DFT results

With r2SCAN+rVV10, we obtain for trigonal ordered Hg₀.₈Cd₀.₂Te (No. 156) a total magnetic moment per atom of 0.0 Bohr magnetons per atom.
Calculations on triclinic copper ruthenium oxide (Cu₂RuO₅) (No. 2) with r2SCAN meta-GGA yield a total magnetic moment per atom of 0.0 Bohr magnetons per atom.
Calculations on orthorhombic copper nickel selenide (CuNi₄Se₅) (No. 59) with r2SCAN+rVV10 yield a total magnetic moment per atom of 0.0 Bohr magnetons per atom.
With r2SCAN+rVV10, we obtain for monoclinic TeO₂ (No. 15) a total magnetic moment per atom of 0.0 Bohr magnetons per atom.
Calculations on MgCN2 (Pnnm) with r2SCAN+rVV10 yield a total magnetic moment per atom of 0.0 Bohr magnetons per atom.
With r2SCAN meta-GGA, we obtain for rhombohedral calcium silver selenide (CaAgSe₂) (No. 166) a total magnetic moment per atom of 0.0 Bohr magnetons per atom.
Calculations on LaPa3O4 (Pm-3m) with r2SCAN meta-GGA yield a total magnetic moment per atom of 0.0 Bohr magnetons per atom.
Calculations on Cs4RbAu5 (I4/m) with r2SCAN meta-GGA yield a total magnetic moment per atom of 0.0 Bohr magnetons per atom.
With r2SCAN meta-GGA, we obtain for Co5Ge2 (C2/m) a total magnetic moment per atom of 1.1 Bohr magnetons per atom.
With r2SCAN+U+rVV10, we obtain for trigonal cobalt hafnium tin oxide (Co₂HfSnO₆) (No. 143) a total magnetic moment per atom of 0.0 Bohr magnetons per atom.
With r2SCAN meta-GGA, we obtain for SrVO3 (R-3m) a total magnetic moment per atom of 0.0 Bohr magnetons per atom.
Calculations on LiBO2 (Cc) with r2SCAN meta-GGA yield a total magnetic moment per atom of 0.0 Bohr magnetons per atom.
Calculations on orthorhombic zirconium oxide (Zr₃O₂) (No. 44) with r2SCAN meta-GGA yield a total magnetic moment per atom of 0.0 Bohr magnetons per atom.
With r2SCAN meta-GGA, we obtain for hexagonal vanadium manganese gallium nitride (V₇MnGa₄N₄) (No. 186) a total magnetic moment per atom of 0.2 Bohr magnetons per atom.
Calculations on monoclinic MnSiO₃ (No. 15) with r2SCAN+U yield a total magnetic moment per atom of 0.0 Bohr magnetons per atom.
With r2SCAN+rVV10, we obtain for trigonal gallium telluride (Ga₃Te₂) (No. 164) a total magnetic moment per atom of 0.0 Bohr magnetons per atom.